Relaxed structures from a DFT study of a Ga vacancy near the interface of Al2O3 on Ga-terminated GaAs(001)

They can include metastable forms and reference structures, such as a clean host or a free molecule. Learned potentials proposed many of the starting structures, and made any amorphous part.

A periodic cell (Al112As96Ga111H4O190, charge -3), relaxed in HSE06:
513
Lattice="11.3358 11.3358 0 -11.3358 11.3358 0 -0.0466 0.1965 31.2178" pbc="T T T"
O 1.754 4.091 0.216
Ga -2.668 8.691 0.161
Ga 8.663 8.684 0.166
Ga -8.77 8.821 0.236
Ga 2.568 8.825 0.242
O 1.768 15.434 0.216
Ga -11.208 11.25 0.331
Ga 0.131 11.254 0.325
Ga -3.166 14.08 0.264
Ga 8.167 14.078 0.271
Ga -5.529 16.831 0.338
Ga 5.801 16.825 0.337
Ga -6.073 11.808 0.494
Ga 5.262 11.802 0.498
Ga 2.864 2.914 0.982
Ga 2.868 14.243 0.977
As -1.519 4.289 1.394
As -1.522 15.625 1.385
As 1.263 7.148 1.48
As -4.268 7.259 1.488
As 7.064 7.262 1.494
As 1.256 18.487 1.471
As -1.442 10.046 1.742
As 9.887 10.049 1.745
As -7.243 10.059 1.709
As 4.1 10.052 1.712
As -9.995 12.676 1.918
As 1.346 12.671 1.913
As -4.375 12.799 1.875
As 6.967 12.788 1.879
As 4.369 4.443 1.969
As 4.376 15.768 1.972
Ga -2.873 5.733 2.942
Ga -2.872 17.07 2.941
Ga -0.117 2.962 3.023
Ga -5.729 8.604 3.01
Ga 5.609 8.604 3.045
Ga -0.116 14.296 2.999
Ga 2.69 17.176 3.043
Ga 2.714 5.869 3.081
Ga -0.026 8.533 3.074
Ga -0.047 19.858 3.069
Ga -2.887 11.377 3.198
Ga 8.432 11.353 3.229
Ga 2.787 11.348 3.317
Ga -8.553 11.355 3.316
Ga -5.632 14.307 3.351
Ga 5.696 14.277 3.357
As -1.497 1.551 4.518
As 1.333 4.354 4.462
As -1.477 7.116 4.455
As -7.175 7.225 4.466
As 4.169 7.237 4.504
As -4.337 9.955 4.535
As -1.493 12.892 4.507
As 1.328 15.682 4.45
As -1.495 18.462 4.454
As -4.197 4.416 4.581
As 1.34 9.907 4.6
As 6.994 9.947 4.569
As 4.216 12.821 4.639
As -7.135 12.851 4.628
As -4.208 15.777 4.582
As 1.317 21.26 4.59
Ga -5.748 5.788 5.904
Ga -0.042 5.762 5.944
Ga -2.883 8.534 5.92
Ga -0.061 11.433 5.911
Ga 11.236 11.415 5.947
Ga 2.732 14.265 5.938
Ga -0.08 17.076 5.908
Ga -2.877 2.92 6.013
Ga 2.752 2.974 5.975
Ga 5.679 5.882 5.983
Ga 8.371 8.445 5.989
Ga -5.706 11.418 5.996
Ga -2.855 14.298 5.978
Ga 2.777 19.908 5.989
Ga 2.865 8.663 6.066
Ga 5.539 11.321 6.079
As 4.194 4.409 7.334
As -1.474 9.993 7.321
As 9.81 9.99 7.325
As 4.19 15.686 7.327
As 1.336 1.502 7.355
As -1.449 4.341 7.382
As -4.325 7.163 7.363
As 1.39 7.158 7.364
As -7.148 10.006 7.388
As 1.351 12.82 7.362
As 7.037 12.812 7.376
As -4.295 12.869 7.371
As -1.463 15.696 7.392
As 1.338 18.489 7.36
As 6.847 7.351 7.524
As 4.367 9.817 7.573
Ga 2.847 11.339 8.693
Ga -2.868 11.423 8.746
Ga -2.986 17.162 8.682
Ga -0.069 2.906 8.808
Ga -2.901 5.734 8.787
Ga -5.724 8.593 8.794
Ga -0.021 8.599 8.766
Ga 8.383 11.335 8.849
Ga -8.577 11.429 8.795
Ga -0.066 14.244 8.767
Ga 5.593 14.23 8.763
Ga -5.744 14.314 8.763
Ga 2.777 17.089 8.758
Ga -0.101 19.936 8.766
Ga 2.86 5.843 8.861
As 4.34 7.371 10.036
As 6.871 9.844 10
As 1.379 4.343 10.142
As -1.484 7.184 10.17
As -4.286 10.023 10.172
As 1.394 9.998 10.213
As -1.477 12.82 10.205
As 4.198 12.797 10.176
As 9.846 12.801 10.199
As -7.142 12.854 10.18
As -4.329 15.712 10.201
As 1.364 15.664 10.154
As 7.011 15.653 10.208
As -1.536 18.525 10.167
As 4.175 18.522 10.203
As 1.345 21.336 10.217
Ga -0.03 5.758 11.543
Ga 5.52 5.873 11.528
Ga 8.355 8.693 11.523
Ga 5.725 11.343 11.509
Ga 2.766 14.223 11.541
Ga -0.068 17.116 11.511
Ga 2.745 2.929 11.576
Ga 2.847 8.501 11.589
Ga -2.891 8.599 11.599
Ga -5.702 11.436 11.582
Ga -0.026 11.414 11.615
Ga -2.949 14.229 11.588
Ga 8.405 14.181 11.625
Ga 5.609 17.112 11.606
Ga 11.271 11.43 11.652
Ga 2.763 19.928 11.664
As -1.445 4.31 12.918
As 4.155 4.364 12.939
As -1.448 15.655 12.911
As 4.142 15.673 12.945
As 1.337 7.131 13.035
As -4.351 7.249 13.038
As 6.979 7.261 13.005
As -7.084 10.037 13.031
As -1.452 9.978 13.04
As 4.259 10.03 12.995
As 9.862 9.962 13.035
As 1.379 12.861 13.043
As 1.318 18.457 13.037
As 1.375 1.528 13.053
As -4.341 12.808 13.091
As 6.979 12.778 13.088
Ga -2.848 5.754 14.242
Ga -2.869 17.116 14.212
Ga -0.066 2.978 14.433
Ga 2.768 5.7 14.428
Ga -8.455 11.495 14.434
Ga 2.901 11.473 14.402
Ga -5.857 14.297 14.384
Ga -0.064 14.316 14.412
Ga 5.49 14.27 14.385
Ga 2.771 17.036 14.429
Ga -0.018 8.579 14.472
Ga 5.55 8.616 14.537
Ga -2.898 11.321 14.47
Ga 8.436 11.316 14.471
Ga -0.04 19.926 14.475
Ga -5.785 8.616 14.574
As -4.354 4.439 15.581
As -4.347 15.782 15.574
As -1.497 7.048 15.824
As -9.756 9.954 15.781
As 1.585 9.957 15.773
As -1.464 12.827 15.794
As 9.866 12.822 15.802
As -1.502 18.38 15.821
As 4.013 7.197 15.874
As 1.354 15.646 15.949
As 4.006 18.534 15.882
As 1.355 4.309 15.957
As -7.223 12.99 15.992
As 4.108 12.977 15.985
As -4.246 9.958 16.073
As 7.083 9.953 16.068
Ga -3.122 14.224 16.885
Ga 8.212 14.219 16.893
Ga -5.714 5.826 17.041
Ga 5.621 5.825 17.038
Ga -11.113 11.526 16.972
Ga 0.228 11.524 16.965
Ga -5.527 11.732 17.213
Ga 5.809 11.725 17.21
Ga 0.158 5.97 17.32
Ga -3.129 8.028 17.334
Ga 0.155 17.31 17.315
Ga -3.135 19.372 17.328
Ga 2.375 2.722 17.597
Ga 2.663 8.548 17.639
Ga 2.383 14.056 17.59
Ga 2.653 19.904 17.66
O 0.912 7.667 17.913
O -4.347 13.111 17.9
O 6.983 13.111 17.904
O 0.911 19.007 17.916
O -4.668 7.166 17.96
O 6.669 7.161 17.961
H -6.31 16.105 18.065
H 5.021 16.112 18.067
O -10.047 12.57 18.194
O 1.289 12.573 18.188
O -0.167 10.411 18.433
O -0.165 21.744 18.438
O -2.635 3.677 18.469
O -2.629 15.011 18.464
O -7.025 8.383 18.66
O 4.31 8.379 18.662
O -6.531 11.207 18.693
O 4.801 11.202 18.691
Al -0.217 8.703 18.803
Al -0.226 20.036 18.804
O -0.087 5.076 18.93
O -1.901 8.018 18.86
O -0.083 16.412 18.925
O -1.906 19.351 18.86
O 2.815 3.879 19.014
O 2.818 15.213 19.01
O -9.016 9.984 19.225
O 2.312 9.982 19.223
Al -5.513 7.62 19.541
Al 5.821 7.616 19.539
Al -10.212 11.29 19.547
Al 1.124 11.292 19.541
Al -3.784 13.777 19.496
Al 7.547 13.775 19.501
Al -1.313 3.874 19.686
Al -1.309 15.211 19.683
Al -7.324 9.744 19.787
Al 4.001 9.74 19.784
Al 1.378 4.744 20.119
Al -6.112 12.11 20.099
Al 5.222 12.103 20.096
O -4.946 15.113 20.088
O 6.384 15.115 20.091
Al -6.951 15.378 20.071
Al 4.385 15.369 20.072
Al 1.381 16.081 20.114
O 4.937 6.059 20.239
O 4.944 17.402 20.242
O -2.209 2.307 20.331
O 1.89 6.582 20.292
O -4.405 12.08 20.327
O 6.927 12.078 20.33
O -2.205 13.645 20.328
O 1.894 17.92 20.291
O 0.334 3.166 20.361
O -3.981 6.914 20.403
O 0.337 14.505 20.359
O -3.986 18.247 20.406
O -5.26 9.297 20.464
O 6.077 9.293 20.467
Al -2.443 7.696 20.571
O -0.016 8.589 20.586
Al -2.448 19.03 20.571
O -0.014 19.925 20.586
O 4.36 13.548 20.675
O -6.975 13.553 20.677
Al -4.114 5.206 20.81
O -0.433 11.281 20.782
O 10.904 11.281 20.786
Al -4.111 16.539 20.809
O -2.298 4.914 20.867
O -2.294 16.251 20.863
Al 3.475 6.687 21.043
O -9.474 12.219 21.006
O 1.86 12.221 21.003
Al 3.479 18.025 21.043
O -2.591 9.372 21.113
O 8.745 9.371 21.113
O -7.509 8.444 21.173
O 3.825 8.44 21.172
Al -3.998 10.499 21.212
Al 7.337 10.497 21.213
O -7.046 11.01 21.184
O 4.287 11.006 21.181
O 3.102 4.648 21.282
O 3.106 15.984 21.28
Al 0.581 7.068 21.406
Al -1.595 12.458 21.358
Al 9.74 12.457 21.361
Al 0.584 18.405 21.405
Al -0.921 9.795 21.584
O 0.307 16.632 21.648
Al -0.922 21.13 21.585
Al 0.901 2.203 21.672
O 0.304 5.293 21.651
Al 0.902 13.54 21.67
Al -7.935 12.511 21.807
Al 3.401 12.506 21.805
O -1.445 7.141 22.049
O -1.445 18.477 22.049
Al -6.305 9.269 22.237
Al 5.031 9.267 22.234
O -2.765 11.578 22.236
O 8.57 11.577 22.237
Al -1.346 5.268 22.388
Al -1.343 16.605 22.386
O -4.575 5.209 22.532
O -4.577 16.542 22.531
O -0.565 1.841 22.627
O -0.564 13.178 22.625
O 2.16 2.745 22.822
O 2.161 14.082 22.821
O 3.552 6.549 22.919
O -4.857 10.325 22.851
O 6.478 10.324 22.852
O 3.552 17.887 22.918
Al 2.99 4.478 23.036
O 1.058 7.682 23.013
O -5.295 7.874 23.044
O 6.041 7.872 23.045
Al 2.991 15.814 23.034
O 1.059 19.019 23.012
O -2.312 3.857 23.319
Al -5.942 6.187 23.329
Al 5.394 6.185 23.331
O -0.58 9.685 23.32
O -4.658 13.45 23.273
O 6.677 13.451 23.273
O -2.311 15.194 23.316
O -0.58 21.02 23.321
O -7.346 12.194 23.453
O 3.99 12.192 23.45
Al -4.102 15.135 23.514
Al 7.233 15.136 23.514
O -7.605 9.408 23.6
O 3.732 9.406 23.599
O -6.7 15.71 23.631
O 4.637 15.712 23.628
Al -0.68 7.623 23.818
Al 2.655 7.921 23.785
Al -3.673 11.683 23.76
Al 7.663 11.682 23.761
Al -0.68 18.96 23.817
Al 2.655 19.258 23.786
Al -1.495 2.458 24.001
O -0.702 5.829 24.021
Al -1.494 13.795 23.998
O -0.7 17.165 24.019
Al -4.2 8.869 24.093
Al 7.134 8.868 24.093
O -9.843 12.018 24.272
O 1.494 12.019 24.272
Al -5.998 12.955 24.28
Al 5.337 12.954 24.278
Al -8.251 10.897 24.448
Al 3.085 10.895 24.446
Al 0.384 10.663 24.467
Al 0.384 21.998 24.469
Al 1.537 2.572 24.606
O 2.028 4.441 24.556
O -3.087 10.192 24.577
O 8.248 10.19 24.577
Al 1.538 13.908 24.605
O 2.03 15.777 24.555
O -2.56 7.814 24.683
O -2.559 19.148 24.684
O -2.569 12.729 24.838
O 8.766 12.729 24.84
O -0.177 3.086 24.955
O -9.567 9.688 25.005
O 1.769 9.687 25.002
O -0.176 14.423 24.953
O -6.025 6.287 25.082
O 5.311 6.286 25.083
O -4.911 11.834 25.209
O 6.424 11.833 25.21
O -4.509 15.552 25.162
O 6.826 15.551 25.162
Al -0.464 4.807 25.391
Al -6.316 15.792 25.417
Al 5.019 15.792 25.414
Al -0.463 16.143 25.39
O 2.325 7.184 25.463
Al -1.849 9.379 25.501
O -6.653 13.983 25.522
O 4.681 13.982 25.519
O 2.327 18.521 25.464
Al -1.849 20.714 25.501
O -0.31 8.174 25.56
O -5.219 8.96 25.629
O 6.116 8.958 25.63
O -0.309 19.51 25.56
O -0.72 10.772 25.821
O -0.721 22.108 25.822
O -7.344 11.397 25.925
O 3.991 11.396 25.924
Al 2.245 5.462 26.012
Al 2.246 16.798 26.012
Al 1.337 8.466 26.219
Al 1.337 19.801 26.221
O -1.941 5.132 26.323
Al -5.474 7.335 26.342
Al 5.861 7.334 26.344
O -1.94 16.469 26.322
O 2.025 2.295 26.365
Al -5.683 10.53 26.376
Al 5.652 10.529 26.376
Al -3.536 12.479 26.416
Al 7.798 12.479 26.418
O 2.025 13.632 26.365
Al -2.371 7.099 26.498
Al -2.371 18.435 26.499
O 3.756 4.871 26.633
Al -7.635 13.061 26.599
Al 3.701 13.06 26.597
O 3.758 16.207 26.632
Al -3.723 4.569 26.725
O 0.626 5.233 26.725
Al -3.723 15.905 26.724
O 0.626 16.568 26.724
O -3.991 6.508 26.82
O -3.991 17.843 26.822
O -3.418 14.109 27.031
O 7.917 14.109 27.033
O -2.452 8.907 27.093
O -2.451 20.243 27.095
O -6.716 7.244 27.583
O 4.618 7.244 27.583
Al -0.796 11.081 27.552
Al 10.538 11.08 27.552
O -4.639 11.484 27.602
O 6.695 11.484 27.603
O 2.083 9.021 27.738
O 2.083 20.355 27.742
Al 0.856 2.295 27.765
O -6.516 9.847 27.842
O 4.821 9.846 27.843
O -2.252 12.023 27.787
O 9.083 12.023 27.789
Al 0.857 13.632 27.766
O -5.3 15.866 27.777
O 6.037 15.867 27.78
O -0.668 3.16 27.981
O -1.386 6.915 27.984
O -10.642 11.889 28.014
O 0.696 11.889 28.015
O -0.667 14.496 27.981
O -1.386 18.251 27.985
Al -0.94 5.173 28.088
Al -0.939 16.508 28.086
O -6.993 13.005 28.213
O 4.345 13.005 28.211
Al 4.495 5.547 28.254
Al 4.496 16.883 28.252
Al -2.327 2.645 28.42
Al -7.598 8.542 28.383
Al 3.736 8.542 28.383
Al -2.327 13.981 28.417
O -0.326 9.694 28.503
O -0.326 21.03 28.504
O -2.734 4.514 28.708
O -2.734 15.849 28.706
Al -1.677 8.544 28.766
Al -6.528 11.308 28.783
Al 4.813 11.31 28.782
Al -1.679 19.88 28.769
Al -9.919 10.349 28.922
Al 1.42 10.347 28.922
O 1.863 2.843 29.096
O 2.99 5.412 29.057
O 1.866 14.18 29.096
O 2.987 16.756 29.05
Al -3.65 11.451 29.216
Al 7.687 11.45 29.22
Al -4.406 4.847 29.279
O -8.328 11.297 29.282
O 3.011 11.297 29.281
Al -4.408 16.181 29.277
Al -8.209 13.056 29.531
Al 3.129 13.056 29.53
O 0.082 5.336 29.574
O 0.084 16.669 29.572
O -5.686 5.999 29.732
O 5.651 5.999 29.73
O -2.914 9.84 29.704
O 8.424 9.839 29.707
Al 1.705 4.584 29.768
Al 1.708 15.922 29.767
O -3.051 13.179 29.863
O 8.287 13.181 29.867
O -7.832 8.504 30.055
O 3.491 8.501 30.052
O -5.334 11.447 30.074
O 6.005 11.448 30.076
H -0.553 0.956 30.399
H -0.563 12.29 30.396
O -1.556 7.719 30.457
O -1.554 19.055 30.458
O 1.171 10.145 30.698
O 1.172 21.479 30.699
O -4.423 15.556 30.908
O 6.917 15.561 30.911
O -7.401 13.305 31.046
O 3.941 13.308 31.042
Ga -0.473 6.255 31.147
Ga -0.481 17.586 31.142
